DFT results

At the r²SCAN+rVV10 level, Ag3BiSe3 (R3c) shows an E(VB) − E(VB−1) of 1.03 eV.